{"compound": "α-quartz SiO2", "space_group": "P3221", "system": "P on Si's site next to interstitial O, charge -1", "method": "DFT-r2SCAN", "Bader charge on a single O atom at 2.9 Å from the defect centre [e]": -1.60, "Bader charge on a single O atom at 3.0 Å from the defect centre [e]": -1.61, "Bader charge on a single O atom at 3.2 Å from the defect centre [e]": -1.61, "Bader charge on a single O atom at 3.3 Å from the defect centre [e]": -1.62, "Bader charge on a single Si atom at 3.5 Å from the defect centre [e]": 3.23, "mean QTAIM charge q(Si) of 2 atoms 3.6 Å from the centre of the defect [e]": 3.23}
{"compound": "low-density a-InGaZnO4 model with ρ = 5.53 g·cm⁻³", "system": "O atom (bonded to 3 In and 1 Ga; 2.92 Å from the defect) at an O vacancy (charge 0; the missing O was bonded to 2 In and 1 Ga; nearest metals In at 1.5 Å, Ga at 1.7 Å, In at 2.5 Å, Zn at 3.2 Å and In at 3.5 Å)", "method": "HSE06 on r2SCAN geometries", "remark": "such values missed their lab check; a learned potential made the glass", "oxygen-17 quadrupolar coupling C_Q [MHz]": 4.27}
{"compound": "Ru(0001), with a quarter layer of O in hcp hollows (2×2), after adsorbing 7.9 F per nm²", "system": "reaction 1/2 F2(g) → F(surface), 1.01 nm² cell", "method": "r2SCAN+rVV10", "remark": "this method missed its lab check", "mean energy change of the reaction on going from zero to this coverage [eV]": -3.14, "interval-averaged reaction energy (coverage from 4.0/nm² to the current coverage) [eV]": -3.11}
{"compound": "free-standing HfO2 slab (parent phase: tetragonal P42/nmc, orientation: (110), cation layers: 8)", "system": "lattice allowed to relax in the film plane, areas evaluated as cut, nothing adsorbed, axes of the 3.6 × 3.6 × 5.2 Å cell", "method": "r2SCAN+rVV10", "remark": "not checked against measurements", "surface energy (mean of both faces) [J/m2]": 2.07, "energy above the bulk monoclinic (P21/c) polymorph [meV per cation]": 548.1, "E_rel of the parent crystal (reference: bulk monoclinic P21/c) [meV per cation]": 127.8, "abs(E_vac(top face) − E_vac(bottom face)) [eV]": 0.02}